tetragonal stannous oxide, Al on the Sn site (AlSn); hybrid DFT (HSE06) (remark: this method missed its lab check); highest stable charge: 1 e; lowest stable charge: 0.00 e
2H-tungsten disulphide, Cu on the W site (CuW); hybrid DFT (HSE06) (remark: this method missed its lab check); highest stable charge: 0.00 e
α-germanium, Cl interstitial (Cl_i); DD-RSH-CAM (remark: a lower state may be missing; this method missed its lab check); highest stable charge: 1 e; lowest stable charge: 0.00 e
cristobalite-like germanium diselenide in I-42d, Fe on the Ge site (FeGe); DD-RSH-CAM (remark: a charge may not be stable; this method missed its lab check); highest stable charge: 1 e